First-principles data

With HSE06 hybrid DFT, we obtain for C on O's site next to La on Hf's site in monoclinic HfO2 in P21/c (charge +2, spin 1/2, on the O site with 3 Hf at a mean 2.08 Å, about C1 symmetry, nucleus: O with 3 Hf at 2.05 to 2.21 Å and 1 La at 2.44 Å, 2.94 Å from the atom with the most spin) a ¹⁷O principal hyperfine coupling constant (smallest in magnitude) of -4.94 MHz, a ¹⁷O A-tensor eigenvalue of intermediate magnitude of -5.06 MHz, an oxygen-17 hyperfine interaction tensor eigenvalue farthest from zero of -14.7 MHz and a core correction A_1c to the ¹⁷O Fermi-contact hyperfine coupling of 2.32 MHz.
With HSE06 (relaxed in HSE06), we obtain for H interstitial in amorphous In-Ga-Sn-O (In:Ga:Sn = 4:1:1) (remark: a learned potential made the glass; not checked against measurements; the RPA puts such levels lower in energy) a standard deviation over sites of the (+1/-1) transition level (only hydride configurations counted for charge -1) of 0.25 eV.